With r²SCAN, we obtain for CuInSnS4 (I-4) an ion-clamped dielectric constant (r²SCAN) of 7.10.

With r²SCAN, we obtain for CuSiAsTe (Pmn21) a formation enthalpy of -0.09 eV per atom.

Calculations on a (102)-oriented surface of Na3La2B3O9 (Amm2) with r²SCAN yield a γ_surf of 0.75 J/m^2.

Calculations on ordered Bi2Te2.5S0.5 (Cm) with r2SCAN+D4 yield a formation enthalpy of -0.28 eV per atom.

With r²SCAN, we obtain for the (10-10) surface of LaNiIn (P-62m) (no spin) a γ_surf of 1.15 J/m^2.

With HSE06, as a correction to r2SCAN+rVV10, we obtain for a (100)-oriented surface of Sm3SbO3 (C2/m) (remark: 4f levels left out) an ionisation energy calculated with HSE06 of 2.88 eV and an electron affinity (EA) from the HSE06 hybrid functional of 1.80 eV.

With r²SCAN, we obtain for a (103)-oriented surface of Sc3Se2S (Immm) a workfunction of 2.95 eV.

With derived from HSE06, and from the study of self-trapping (r2SCAN+rVV10, with the carrier's self-interaction removed), with any spin-orbit correction, we obtain for boron sulfide (P2_1/c) a computed bandgap with any SOC correction, minus the depth of the hole polaron level of 2.38 eV.

With r²SCAN, we obtain for AlPt4Fe3 (P4/mmm) an elastic shear modulus of 88 GPa and a Young modulus of 231 GPa.

Calculations on Cd2BeO3 (Cmc21) with G0W0 with the Wannier-Mott model (from r2SCAN) (remark: with the binding by the Wannier-Mott model) yield a lowest direct excitonic transition energy from G₀W₀ and the Bethe–Salpeter equation of 2.56 eV.

Calculations on a (11-21)-oriented surface of Al2Ni3Ca (P6/mmm) (treated as non-magnetic) with r²SCAN yield a workfunction of 4.01 eV.

Calculations on MoTa4Sb4 (I4/m) with r²SCAN yield a volume of 21.0 Å³ per atom.

Calculations on Al2Ta3C (P4_132) with r²SCAN yield a volume of 14.7 Å³ per atom.

Calculations on Ba2O5S (C2/m) with r²SCAN yield a bulk modulus of 36 GPa.

With r2SCAN+rVV10, we obtain for Hf6N (P-31m) an elastic shear modulus of 80 GPa and a Young modulus of 200 GPa.

Calculations on a (10-10)-oriented surface of titanium silicon carbide (P6_3/mmc) with r²SCAN yield a workfunction of 4.01 eV. As measured, Ti3SiC2 (P63/mmc) has a work function of 5.07 eV.